Simulation summary

Cd2SiO4 [Fddd]; B3LYP; compression modulus 114 GPa [experiment: bulk modulus = 119.5 GPa (thenardite structure, high-pressure structure refinement)]